Calculated properties

DFT (r2SCAN) predicts that Lu3TaO7 (C2221) has a formation energy of -3.66 eV per atom.
DFT (r2SCAN) gives Pd$_5$GeSb (P6$_3$cm) a formation energy of -0.44 eV per atom.
r2SCAN+U gives ZnMnSi$_2$O$_6$ (P2$_1$/c) a formation energy of -2.62 eV per atom.
r2SCANh gives Ca$_2$MoO$_5$ (C2) a formation energy of -2.78 eV per atom.
hybrid DFT (HSE06) gives Mg$_2$SnSe$_4$ (Pnma) a formation energy of -0.98 eV per atom.
DFT (r2SCAN) gives YIrGe (Pnma) a formation energy of -1.02 eV per atom.
DFT (r2SCAN) predicts that LaPtI (P2$_1$3) has a formation energy of -1.17 eV per atom.
DFT (r2SCAN) predicts that Sc$_3$Se$_2$S$_2$ (C2/m) has a formation energy of -2.10 eV per atom.
r2SCAN+rVV10 gives HoFe2Ge2 (I4/mmm) a formation energy of -0.49 eV per atom.
r2SCAN+D4 predicts that ZrGeSb (P4/nmm) has a formation energy of -0.67 eV per atom.
DFT (r2SCAN) predicts that FeB$_2$ (Pnma) has a formation energy of -0.14 eV per atom.
DFT (r2SCAN) predicts that CaW$_2$Al$_4$ (I4/mmm) has a formation energy of -0.19 eV per atom.
DFT (r2SCAN) gives BaThCd$_4$ (P6/mmm) a formation energy of -0.31 eV per atom.
hybrid DFT (HSE06) gives willemite (Zn$_2$SiO$_4$) a formation energy of -2.18 eV per atom. Measurements on it find a formation enthalpy of -1636.7 kJ/mol, or -2.4233 eV/atom (298 K).
r2SCAN+rVV10 gives Rb$_3$Au$_3$As$_2$ (R$\bar{3}$m) a formation energy of -0.55 eV per atom.
DFT (r2SCAN) gives Er$_2$Sc$_3$S$_6$ (C2/m) a formation energy of -2.27 eV per atom.
r2SCAN+U predicts that NiTe$_2$O$_5$ (Pnma) has a formation energy of -1.20 eV per atom.
DFT (r2SCAN) gives Zr$_4$Cd$_2$O (C2/m) a formation energy of -0.89 eV per atom.
DFT (r2SCAN) predicts that Ti$_2$Be$_2$Ga (P4/mbm) has a formation energy of -0.36 eV per atom.
r2SCAN+rVV10 gives Cd$_2$AsI (Pna2$_1$) a formation energy of -0.35 eV per atom.
DFT (r2SCAN) gives La3Zn3Ga2 (Cmcm) a formation energy of -0.53 eV per atom.
rev-vdW-DF2 predicts that LiBa$_2$Zn (R3m) has a formation energy of -0.08 eV per atom.
DFT (r2SCAN) predicts that Fe$_5$GaAl$_2$ (P4/mmm) has a formation energy of -0.11 eV per atom.
r2SCAN+rVV10 predicts that GaTa$_4$Te$_6$Se$_2$ (Imm2) has a formation energy of -0.56 eV per atom.